Task: estimate the HSE06 hybrid DFT result for the ullmannite-type IrSbS (001) surface (15.1 Å thick).
Answer: γ_surf 1.31 J/m²